Simulation summary

r2SCAN on r2SCAN+rVV10 geometries predicts that a C atom (in C9H24HfN3; bonded to 2 H, N and C; one of 3 alike) of reacted Hf(NEtMe)4 (split into C9H24HfN3 (on Mo and O) and C3H8N (on Mo)) on half-monolayer (2×1) phase of O in triply coordinated sites on Mo(110) (coverage 0.55 per nm²) (remark: other products may be lower; the hole is probably overscreened in this small cell; a charge-transfer final state, so the main line may lie higher) has a final-state Bader charge of C, including the core-hole charge of -0.73 e and a gain in QTAIM electron population of the adsorbate due to the core hole (exaggerates the charge transfer) of 0.42.
r2SCAN on r2SCAN+rVV10 geometries gives a C atom (bonded to 2 H, C and Zn, and to Al of the surface) of intact adsorbed ZnEt2 on bare a-Al2O3 (coverage 0.90 per nm²) (remark: one small patch, and a learned potential made the glass; at best metastable, as a reacted form is lower; a bond of the surface opens) a ground-state Bader charge of C of -0.65 e, a final-state Bader charge of C, including the core-hole charge of -1.32 e and a gain in QTAIM electron population of the adsorbate due to the core hole (exaggerates the charge transfer) of 0.17.